Simulation summary

bare, unpassivated (1̄11) surface of the monoclinic polymorph of ZrO₂, surface Zr atom (bonded to 5 O, and to F of the adsorbate; 0.7 Å below the adsorbate-free surface's top heavy atom) beside the adsorbed product of the step WF5* → WF4* + F* (earlier: WF6 dissociates at its bond to F), at a coverage of 0.75/nm² by r²SCAN ΔSCF on r²SCAN+rVV10 geometries (remark: its lab check passed, but had no case like this; the product may have lower forms; less sure for a transition metal in a compound) → ΔE_B(Zr 3d5/2) relative to the substrate line 0.00 eV, initial-state contribution to the Zr 3d5/2 core-level shift relative to the substrate peak -0.23 eV, final-state contribution to the Zr 3d5/2 core-level shift relative to the substrate peak 0.23 eV
OH-terminated amorphous SiO₂ (4.1 OH nm⁻²), Zr atom (in C5H5Zr; bonded to 5 C, and to 3 O of the surface) of the adsorbed product of the step O-H* + (O)2Zr(C5H5)(NMe2)* → (O)3Zr(C5H5)* + HNMe2 (earlier: ZrCp(NMe2)3 binds at O-H and loses NMe2 as HNMe2, then the grafted group loses NMe2 as HNMe2 to another O-H), at a coverage of 0.69/nm² by HSE06 ΔSCF on r²SCAN+rVV10 geometries (remark: not checked against measurements; one small patch, and a learned potential made the glass; the surface is metastable, as it has a lower form; the product may have lower forms; less sure for a transition metal in a compound) → Zr 3d5/2 core-level binding-energy shift relative to Zr bonded to 3 N and 5 C in gaseous ZrCp(NMe2)3 2.47 eV
F–Si(111) (one Si–F bond per top-layer atom), Zr atom (in Cl3Zr; bonded to 3 Cl, and to 2 F of the surface) of reacted ZrCl4 (split into Cl3FZr (with F from the slab, on F) and Cl (on Si)), at a coverage of 0.87/nm² by PBEsol ΔSCF on r²SCAN+rVV10 geometries (remark: not checked against measurements; an idealized termination; other products may be lower; less sure, as electrons probably drifted into a level that the hole pulls down; less sure for a transition metal in a compound) → Zr 3d5/2 chemical shift referenced to the zirconium atom bonded to 4 Cl in the free ZrCl₄ molecule -0.62 eV